DFT results

optB88-vdW//rev-vdW-DF2 run on the reaction Ru(tmm)* + O* → Ru* + CH2C(CH2)CH2O* on Ru(0001), tmm: trimethylenemethane (remark: the same calculation in rev-vdW-DF2 missed its lab check; the saddle is only one stage's, and another may be higher; a much lower path may exist; DFT didn't follow the whole path) finished: activation barrier from the separately adsorbed reactants = 1.92 eV
RPBE on rescaled rev-vdW-DF2 geometries run on inward diffusion of H at the Si-terminated TaSi2(10-12) surface, 1.0 H atoms/nm², from its most stable site on the surface to that up to 2.15 Å deep (remark: not checked against measurements) finished: overall barrier (without zero-point energy) = 1.03 eV
harmonic transition-state theory on optB88-vdW//rev-vdW-DF2 run on surface reaction Rh(CH2CHCH2)(CO)2_ads → Rh(CO)2_ads + CH2CHCH2_ads over Rh(211) (remark: the same calculation in rev-vdW-DF2 missed its lab check on barriers; an earlier saddle may be higher) finished: log10 of the forward rate constant in s⁻¹ (200 °C) = 13.0, log10 of the forward rate constant in s⁻¹ (300 °C) = 13.1, log10 of the forward rate constant in s⁻¹ (400 °C) = 13.1, log10 of the backward rate constant in s⁻¹ (300 °C, per site at unit coverages) = 9.2, log10 of the reaction probability per collision from the gas (300 °C) = 0.0
r²SCAN with semicore states run on non-crystalline In–Ga–Zn oxide with [In]:[Ga]:[Zn] = 3:2:1, O atom (bonded to 2 In and 1 Ga at 1.83 to 2.19 Å), pristine structure from quench run 1 (remark: such values missed their lab check; a learned potential made the glass) finished: quadrupole coupling C_Q of ¹⁷O = 3.49 MHz
LC-ωPBE-D3(BJ)/SMD//B3LYP-D4 run on aqueous oxidation of the Si-Si bond of SiH3-SiH3 (a cluster model of silicon) by HO2⁻, explicit solvation by 3 extra waters, 1 molar etchant, oxidation in more than one elementary step (remark: this method missed its lab check) finished: Gibbs energy barrier at 25 °C (largest rise from the reactants or any minimum reached first) = 73.3 kJ/mol, log10 of the Eyring rate per bond in s⁻¹ (25 °C, 1 mol/L of etchant) = 0.0
PBE0-D3(BJ) run on gas-phase reaction AlH3 + H2S → AlH2(SH) + H2 (remark: not checked against measurements; the barrier from the reactants' complex may be much higher) finished: activation enthalpy at 298 K (one step, from separated reactants) = -20.8 kJ/mol, activation entropy at 298 K and 1 bar (one step, from separated reactants) = -129 J/(mol K)
r²SCAN with HSE06 band edges run on cuprite Cu2O, calcium dopant on a copper site (remark: a further charge may be stable; this method missed its lab check) finished: highest stable charge = 1 e, lowest stable charge = 0.00 e
HSE06 ΔSCF on r²SCAN geometries run on amorphous In-Ga-Zn oxide (In:Ga:Zn = 1:3:6), O atom (neighbours Zn at 1.86 Å (which has 4 O), Zn at 1.90 Å (5 O), Zn at 1.92 Å (4 O)), defect-free, quenched sample 1 (remark: not checked against measurements; a learned potential made the glass) finished: core-level O 1s binding-energy shift (relative to its element's mean in the defect-free film) = -0.98 eV
rev-vdW-DF2 run on unmodified silver (111), ordered monolayer of the phosphonic acid C12H27O3P (R-PO(OH)2 → RPO3H* + ½ H2, R = dodecyl), grafting density 3.97 molecules/nm², 2 per simulation cell (remark: this kind of calculation missed its lab check; such tilts were far too large) finished: mean tilt of the tails from the surface normal = 48.5 degrees
RPBE//rev-vdW-DF2 run on CH3C(C)CH3 adsorbed on the Mo (110) facet (remark: the same calculation in rev-vdW-DF2 missed its lab check) finished: formation energy (against CH4(g) and H2(g)) = 3.58 eV
PBEsol + Boltzmann transport with a constant mean free path run on Ti3B4 in Immm, r2SCAN structure, axes a < b < c (remark: the same calculation in r2SCAN missed its lab check; so anisotropic that a polycrystal's value can lie far from the mean) finished: apparent carrier density from the size of the mean Hall coefficient at 295 K = 5.61 ×10²² cm⁻³, Hall mobility at 295 K per nm of mean free path = 0.803 cm²/(V s)
HSE06+rVV10 on r²SCAN+rVV10 geometries run on single Li atom on freestanding 1H-phase MoS2 monolayer with both S atoms removed from each of two neighbouring columns (remark: not checked against measurements) finished: barrier to pass through the sheet from where it lands = 2.19 eV
one-shot HSE06 on r²SCAN+rVV10 orbitals and geometries run on T-phase (P42/nmc) ZrO2 (100) film with 8 layers of metal ions and vacuum on both sides, hkl in the 3.6 × 3.6 × 5.2 Å cell setting, 3 HCl/37 Å² adsorbed on each face (remark: not checked against measurements; some molecules are loosely bound and turn easily; sensitive to the arrangement of H; the k-mesh can miss a band edge) finished: electron affinity (from the bulk band edge, mean of both faces) = 3.49 eV
optB88-vdW//rev-vdW-DF2 run on elementary step MoO2(NH)* → MoO2N* + H* on β-Mo2N(001) (Mo/N termination) (remark: the same calculation in rev-vdW-DF2 missed its lab check) finished: activation barrier from the adsorbed reactant = 1.29 eV
DFT-r2SCAN run on H_i in a-Ga-Zn-O (Ga:Zn = 1:1), independent structural model 8 with 162 atoms (remark: a learned potential made the glass; not checked against measurements) finished: mean energy over all O sites, relative to the most stable form found (charge +1) = 0.83 eV, standard deviation of the energy over all O sites (charge +1) = 0.42 eV
transition-state theory on PBE0-D3(BJ) run on the gas-phase reaction SnH3(NCO) → SnH2 + HNCO (remark: not checked against measurements) finished: log10 of the high-pressure rate constant in s⁻¹ (200 °C) = -9.3, log10 of the high-pressure rate constant in s⁻¹ (300 °C) = -5.3, log10 of the high-pressure rate constant in s⁻¹ (400 °C) = -2.5